Q: What does optB88-vdW on rev-vdW-DF2 geometries give for an ordered monolayer of the thiol C18H38S (R-SH → RS* + ½ H2, R = octadecyl) on uncoated TiC(100) substrate (molecular coverage 4.29 nm⁻², 2 per periodic cell) (remark: this kind of calculation missed its lab check; such changes were mostly too negative; noisy by about 0.05 eV)?
A: The change in work function on coating is -1.85 eV.

Task: estimate the r²SCAN on HSE06 geometries result for the Cu<sub>Zn</sub>–Ga<sub>Zn</sub> center in zincite (zinc(II) oxide) (charge +1, spin 1/2, about C1 symmetry, nucleus: O with 1 Ga at 1.84 Å, 2 Zn at 2.01 Å and 1 Cu at 2.20 Å, 2.2 Å from the atom with the most spin) (remark: in a test radical the isotropic part was over 25% off the all-electron value).
Answer: isotropic ¹⁷O hyperfine coupling a 3.46 MHz and axial ¹⁷O hyperfine coupling b (A∥ = a + 2b) 0.65 MHz

Task: estimate the r²SCAN+rVV10//rev-vdW-DF2 result for the reaction Ru(cymene)(tmm)* → Ru(cyclo[C(C(CH3)2)CHCHC(CH3)CHCH])(tmm)* + H* on Ru(0001) precovered with 7.5 NH per nm² (1.59 nm² cell, cymene: p-cymene, tmm: trimethylenemethane) (remark: the same calculation in rev-vdW-DF2 missed its lab check on clean surfaces' barriers; the layer has a lower arrangement that the search missed; it binds differently on the clean surface).
Answer: energy of the transition state less that on the clean surface, both relative to the gas 1.61 eV

Q: What does r2SCAN give for a Pd<sub>C</sub> center in hexagonal vanadium aluminum carbide [No. 194] (remark: not checked against measurements)?
A: The solution energy (against bulk Pd and diamond) is 6.00 eV.

Task: estimate the r2SCAN result for B bound to the Sc vacancy in cubic ScAl [No. 221] (4 Al and 3 Sc around the boron atom).
Answer: shortest B-Al distance 2.16 Å, shortest B-Sc distance 2.69 Å and distance of B from the nearest ideal Sc site (a vacated one) 1.30 Å

Task: estimate the transition-state theory with Eckart tunneling on ωB97M-V//ωB97X-D3(BJ) result for the gas-phase abstraction Ir(acac)3 + OH → Ir(CH3C(O)CHC(CH2)O)(acac)2 + H2O (acac: acetylacetonate) (remark: not checked against measurements).
Answer: log10 of the reaction probability per collision (100 °C, high-pressure limit) -3.3, log10 of the reaction probability per collision (200 °C, high-pressure limit) -3.4, log10 of the reaction probability per collision (300 °C, high-pressure limit) -3.4 and log10 of the reaction probability per collision (400 °C, high-pressure limit) -3.4

Task: estimate the HSE06 result for O on Te's site beside O on Te's site across the layer in free-standing monolayer 2H-MoTe2 (remark: such values missed their lab check).
Answer: transition level above valence band (0/-1) 1.37 eV, transition level below conduction band (0/-1) 0.20 eV and transition level relative to the vacuum level (0/-1) -3.84 eV

Task: estimate the PBEsol (partly with r²SCAN force constants) + T-matrix and Boltzmann transport result for V on Si's site in β-Si3N4 [P63/m] (charge +1, no free-carrier scattering, 1e20 defects/cm³, averaged over directions) (remark: the same calculation in r2SCAN missed its lab check on dopants that give free carriers; the defect's scattering is probably a little low; this method makes the pure crystal's conductivity far too high).
Answer: lattice thermal conductivity at 300 K (with only the defect's force-constant change) 121 W/(m K)

Q: What does r2SCAN give for an O atom (bonded to 3 In and 1 Ga; 2.72 Å from the defect) at an O vacancy holding two H (charge 0; as two H on metals; the missing O was bonded to 4 In; nearest metals In at 2.1 Å, In at 2.2 Å, In at 2.4 Å, In at 2.6 Å and In at 3.8 Å) in a-In–Ga–Zn–O with cation ratio In:Ga:Zn = 3:1:1 (remark: such values missed their lab check; a learned potential made the glass; the structure isn't a minimum in HSE06)?
A: The quadrupole coupling C_Q of ¹⁷O is 1.59 MHz and the field-gradient asymmetry η is 0.39.

Task: estimate the PBEsol ΔSCF on r²SCAN+rVV10 geometries result for a C atom (bonded to 3 H and C; one of 2 alike) of intact adsorbed ZnEt2 on hydroxylated (111) surface of MgO with a bridging OH coverage of 13.1 nm⁻² (coverage 1.09 × 10¹⁴ cm⁻²) (remark: not checked against measurements).
Answer: core-level C 1s binding-energy shift (relative to C bonded to 3 H and C in gaseous ZnEt2) -2.46 eV

Q: What does r²SCAN+rVV10 give for the band of the skeletal bend at CH bonded to two C and Ru (mixed with the antisymmetric Ru-C stretch of CH bonded to two C and Ru; skeletal bend at C bonded to two C, Ir and Ru; the lower in wavenumber of 2 such; 4 modes per cell) at the reacting site after the step RuCp2 → C10H9Ru* + H* (RuCp2 dissociates at a C-H bond of a ring) on Ir(111), with a quarter layer of O in fcc hollows (2×2) (cell covering 1.0 square nanometres) (remark: not checked against measurements; the product may have lower forms)?
A: The infrared intensity (per cell, field normal to the surface) is 3.2 km/mol.

Task: estimate the rev-vdW-DF2 result for a single Sb adatom on bare tetragonal W2N(001), of the β-Mo2N type (remark: the surface is metastable, as it has a lower form).
Answer: distance to the nearest W atom (at its lowest site) 2.84 Å, height above the clean surface's outermost atom (at its lowest site) 1.72 Å, Bader charge (at its lowest site) -0.34 e and magnitude of its Hirshfeld spin moment (at its lowest site) 0.00 μB

Q: What does HSE06 give for interstitial H near the Si(001)/HfSiO<sub>4</sub> interface (6.8 Å into the amorphous HfSiO4 from interface 1, the upper (001) face of Si against HfSiO4, bonded to 1 O at charge +1, bonded to 1 Hf at charge -1, Fermi level at the VBM of Si, against H2 molecules) (remark: one site in one model; not checked against measurements)?
A: The formation energy (charge +1) is -0.28 eV and the formation energy (charge -1) is 1.57 eV.

Q: What does r²SCAN+rVV10 give for an Au<sub>i</sub> center in cubic aluminum antimonide [No. 216] (remark: a lower state may be missing)?
A: The unpaired electrons (charge +1) is 0.0, the unpaired electrons (charge 0) is 1 and the unpaired electrons (charge -1) is 0.0.

Q: What does r²SCAN+rVV10 give for a parallel bilayer of MgCl2 on PtS2 with its upper layer shifted 1/6 of the cell's long diagonal from AbC CaB stacking (sites lettered from the bottom, anions in capitals, strained to a common lattice, AbC AbC is at 1/3) (remark: not checked against measurements)?
A: The energy relative to AbC AbC stacking is 35.50 meV per unit cell, the interlayer spacing between the facing atomic planes is 3.482 Å and the electrostatic potential step (vacuum above minus below) is 97.5 mV.

Q: What does PBEsol on HSE06 geometries give for the Al<sub>Zr</sub>–W<sub>Hf</sub> center in HZO [No. 7] (polar orthorhombic phase, Hf and Zr in alternate (001) planes, charge -2, spin 3/2, about C1 symmetry, nucleus: Zr with 7 O at 2.05 to 2.24 Å, 3.42 Å from the atom with the most spin)?
A: The net spin on the atom (in its Voronoi cell) is 0.017 electrons.

Task: estimate the r²SCAN+rVV10 result for tantalum and nitrogen co-doped monoclinic Hf<sub>0.5</sub>Zr<sub>0.5</sub>O<sub>2</sub> (P21/c) with cation-site and anion-site dopant fractions of 12.5% and 6.25% respectively (σ = 0, single SQS configuration, Hf<sub>14</sub>Zr<sub>14</sub>Ta<sub>4</sub>O<sub>60</sub>N<sub>4</sub>) (remark: not checked against measurements).
Answer: mean optical permittivity 5.06

Task: estimate the r²SCAN-D4//ωB97X-D3(BJ) result for the gas-phase ion-pair formation e⁻ + SbH(NEtMe)2 → Sb(NEtMe)2⁺ + H⁻ + e⁻ (remark: not checked against measurements).
Answer: thermochemical threshold energy at 0 K 7.74 eV

Q: What does PBEsol give for P-on-Ni substitution at the coincidence heterointerface of Pnma NiSi(010) and WC-prototype TaN(0001) with Ta termination (A = 1.42 nm² per solute, coincidence lattice of 5:19 surface meshes, azimuthal rotation 7.4°, TaN strained by 3.5% and -3%) (remark: the same calculation in r2SCAN missed its lab check; an idealized interface, with no sites tried inside the TaN; the conductor would break within itself first)?
A: The Rice-Wang change in the work of separation per solute atom (negative if embrittling) (solute on the NiSi fracture surface) is -1.28 eV.

Q: What does r²SCAN+rVV10 give for SiH3(NMe2) adsorbed on bare WC(0001), ending in W (1.14 intact molecules per nm²)?
A: The deformation energy of the surface is 0.14 eV, the deformation energy of the adsorbate is 1.83 eV, the interaction energy of the deformed adsorbate and surface is -5.62 eV and the nonlocal dispersion term of the adsorption energy is -0.60 eV.

Q: What does r2SCAN give for a Bi<sub>Si</sub> center in tetragonal hafnium orthosilicate [No. 141]?
A: The distance from the Bi atom to its nearest neighbour, O (charge +1) is 1.94 Å, the displacement of the Bi atom from the lattice site (charge +1) is 0.29 Å, the distance from the Bi atom to its nearest neighbour, O (charge 0) is 2.02 Å, the displacement of the Bi atom from the lattice site (charge 0) is 0.51 Å, the distance from the Bi atom to its nearest neighbour, O (charge -1) is 2.11 Å and the displacement of the Bi atom from the lattice site (charge -1) is 0.63 Å.

Task: estimate the HSE06 result for tetragonal P42/nmc Hf<sub>0.5</sub>Zr<sub>0.5</sub>O<sub>2</sub> co-doped with La on 3.12% of cation sites and H on 1.56% of anion sites (σ = 0, single SQS configuration, Zr<sub>16</sub>Hf<sub>15</sub>LaO<sub>63</sub>H) (remark: the same calculation in r2SCAN+rVV10 missed its lab check).
Answer: mean static permittivity (at fixed strain) 62.5, lowest principal static permittivity (at fixed strain) 18.9, middle principal static permittivity (at fixed strain) 75.0 and highest principal static permittivity (at fixed strain) 93.7

Q: What does r²SCAN+rVV10 give for the etch step (*Si)Si(OH)3 + H2O2(g) → *Si(OH) + Si(OH)4(g) (H2O2 breaking the last Si-Si back bond; once the site has reacted with 2 H2O) on Si(110), with one H on each top Si atom (1.25 nm² cell)?
A: The change in the cell's outward dipole (at the transition state, from the surface before the step) is 0.00 e Å.

Q: What does HISS give for near-interface oxygen vacancy in a-HfO<sub>2</sub>/a-Al<sub>2</sub>O<sub>3</sub> (site in the amorphous HfO<sub>2</sub> film, 0.9 Å off interface 1, bonds to 1 aluminum and 2 hafnium) (remark: one site in one model; the defect moves or rebonds away from this site; not converged with the cell's size; a lower structure may be missing; the same calculation in HSE06 missed its lab check)?
A: The transition level above valence band of amorphous HfO2 (+2/0) is 4.72 eV.